According to HSE06, S on Si's site in 4H-SiC [P63mc] (on the quasi-cubic site of Si, net spin 1 μB at charge +1 and 0 μB at charge 0) (remark: the same atoms are lower as another defect; such barriers missed their lab check, and real ones can be far lower) has a classical electron capture barrier at charge +1 from the configuration coordinate diagram of 0.19 eV, a non-radiative electron-capture barrier by Marcus theory, starting from charge state +1 of 0.15 eV, a classical barrier for hole capture at charge state 0 (configuration-coordinate diagram) of 1.96 eV and a Marcus activation energy for hole capture by the defect in charge state 0 of 1.79 eV. According to HSE06 on r²SCAN geometries, a Zn atom (bonded to 3 O; to 4 O without the defect; 2.58 Å from the defect) at an O vacancy (charge 0; the missing O was bonded to 1 In and 3 Zn; nearest metals Zn at 1.6 Å, Zn at 1.7 Å, In at 2.2 Å, Zn at 2.6 Å and Zn at 3.1 Å) in amorphous In-Zn-O with In:Zn = 1:5 (remark: such values missed their lab check; a learned potential made the glass) has a ⁶⁷Zn C_Q of 41.4 MHz.